| Crystal | Symmetry | Case | Method | Responsivity at 222 nm [mA/W] | Current in sunlight, as log10 of nA/cm² | External quantum efficiency at 222 nm [%] | Longest wavelength at which the response is half its peak [nm] |
|---|---|---|---|---|---|---|---|
| Zn₂MgO₃ | R3m | thickness: 300, lifetime: 1 | a device simulation on DFT inputs | 158 | 3.6 | 88 | 310 |